{"formula": "α-cristobalite SiO2(101) with 4.9 single silanols per nm²", "case": "gain peak (mostly the free O-H stretch of hydrogen-bonded OH2 bonded to La) in the infrared difference spectrum (after less before, reacting groups only, field normal to the surface, 20 cm-1 line width) of the step La-O-H* + Hf(NMe2)4 → La-O-Hf(NMe2)3* + HNMe2 (earlier: LaCp3 binds at O-H and loses Cp as CpH, then H2O replaces the grafted group's Cp with OH, releasing CpH (twice)), 1.6 nm² cell", "xc": "r²SCAN+rVV10", "remark": "such values missed their lab check in r2SCAN+rVV10; other bonds also changed, which the equation doesn't show; the product may have lower forms", "harmonic wavenumber [cm-1]": 3841}